HSE06 hybrid DFT run on Ag2GaAlS4 (I-4) finished: calculated direct gap Eg^dir = 2.74 eV
HSE06 hybrid DFT run on orthorhombic SrCu2SiSe4 (I222, No. 23) finished: calculated direct gap Eg^dir = 1.45 eV, density = 4.88 g/cc, energy relative to competing phases = 36 meV atom⁻¹
r2SCAN meta-GGA run on rhombohedral HgInPSe (R3m, No. 160) finished: calculated direct gap Eg^dir = 0.22 eV
r2SCAN meta-GGA run on tetragonal Rb2LiTbCl6 (I4/m, No. 87) (remark: 4f levels left out) finished: calculated direct gap Eg^dir = 5.65 eV
HSE06 hybrid DFT run on orthorhombic CsZnTiOF5 (Imma, No. 74) finished: calculated direct gap Eg^dir = 4.96 eV
HSE06 hybrid DFT run on orthorhombic ordered Mg0.6Hg0.4Se (Imm2, No. 44) finished: calculated direct gap Eg^dir = 1.82 eV, calculated SOC-corrected band gap = 1.73 eV
HSE06 hybrid DFT run on monoclinic SrSnGeO5 (C2/c, No. 15) finished: calculated direct gap Eg^dir = 4.38 eV, calculated SOC-corrected band gap = 4.32 eV
HSE06 hybrid DFT run on monoclinic V(PO4)F (C2/c, No. 15) finished: calculated direct gap Eg^dir = 2.87 eV
HSE06 hybrid DFT run on monoclinic MnWO4 (P2/c, No. 13) finished: calculated direct gap Eg^dir = 3.26 eV
HSE06 hybrid DFT run on tetragonal ordered Mg0.25Cd0.25Zn0.5Se (I-42m, No. 121) finished: calculated direct gap Eg^dir = 2.38 eV
HSE06 hybrid DFT run on trigonal ZnRe2O8 (P-3m1, No. 164) finished: calculated direct gap Eg^dir = 5.51 eV
HSE06+D3 run on tetragonal Al4SnSb2Te (I-42m, No. 121) finished: calculated direct gap Eg^dir = 1.69 eV, calculated SOC-corrected band gap = 1.37 eV, density = 4.35 g/cc, energy relative to competing phases = 57 meV atom⁻¹
HSE06 hybrid DFT run on monoclinic CaMgF4 (C2/c, No. 15) finished: calculated direct gap Eg^dir = 9.43 eV
HSE06 hybrid DFT run on tetragonal RbMg4P3 (P4/mmm, No. 123) finished: calculated direct gap Eg^dir = 2.16 eV
HSE06 hybrid DFT run on Bi6MoO12 (R-3) finished: calculated direct gap Eg^dir = 2.89 eV, calculated SOC-corrected band gap = 2.37 eV
HSE06 hybrid DFT run on PrGaO3 (Pnma) (remark: 4f levels left out) finished: calculated direct gap Eg^dir = 5.64 eV
HSE06+D3 run on SiSe2 (Fdd2) finished: calculated direct gap Eg^dir = 3.28 eV, calculated SOC-corrected band gap = 3.14 eV, density = 3.93 g/cc, energy relative to competing phases = 23 meV atom⁻¹ [observed: SiSe2 (Ibam): density = 3.65 g/cm³; SiSe2 (phase not stated): band gap = 2.4 eV]
HSE06 hybrid DFT run on pyrochlore-type La2Zr2O7 finished: calculated direct gap Eg^dir = 5.60 eV, calculated SOC-corrected band gap = 5.58 eV
HSE06 hybrid DFT run on monoclinic Bi2OSe2 (C2/m, No. 12) finished: calculated direct gap Eg^dir = 1.48 eV
r2SCAN meta-GGA run on trigonal CuScSeS (P3m1, No. 156) finished: calculated direct gap Eg^dir = 1.45 eV
HSE06 hybrid DFT run on tetragonal ZnAl2GeN4 (I-42m, No. 121) finished: calculated direct gap Eg^dir = 4.23 eV
HSE06 hybrid DFT run on monoclinic Ag2CdSiSe3S (Pc, No. 7) finished: calculated direct gap Eg^dir = 2.06 eV, calculated SOC-corrected band gap = 1.90 eV
HSE06 hybrid DFT run on orthorhombic CuMg2InS4 (Pmn21, No. 31) finished: calculated direct gap Eg^dir = 2.43 eV
HSE06 hybrid DFT run on orthorhombic AgZnInSe3 (C2221, No. 20) finished: calculated direct gap Eg^dir = 1.22 eV, density = 5.50 g/cc, energy relative to competing phases = 16 meV atom⁻¹
HSE06 hybrid DFT run on BaCu2O2 (I41/amd) finished: calculated direct gap Eg^dir = 2.60 eV, calculated SOC-corrected band gap = 2.57 eV
r2SCAN+rVV10 run on cubic Si3As4 (P-43m, No. 215) finished: calculated direct gap Eg^dir = 0.73 eV
r2SCAN+U run on monoclinic La2FeAlO6 (P21/c, No. 14) finished: calculated direct gap Eg^dir = 2.71 eV
HSE06 hybrid DFT run on 4H-SiC finished: calculated direct gap Eg^dir = 4.37 eV [observed: SiC (cubic, F-43m): smallest direct gap = 6.0 eV (300 K)]
HSE06 hybrid DFT run on antiperovskite Sr3GeO (Pnma, No. 62) finished: calculated direct gap Eg^dir = 0.73 eV
HSE06 hybrid DFT run on α-CdIn2Se4 finished: calculated direct gap Eg^dir = 1.82 eV, calculated SOC-corrected band gap = 1.69 eV [observed: smallest direct gap = 1.64 eV (α, optical absorption), band gap = 1.61 eV (α, 83 K, indirect, photoconductivity)]
HSE06 hybrid DFT run on tetragonal AgHg2AlTe4 (I-42m, No. 121) finished: calculated direct gap Eg^dir = 0.97 eV
HSE06 hybrid DFT run on rhombohedral ZnHfO3 (R-3c, No. 167) finished: calculated direct gap Eg^dir = 5.28 eV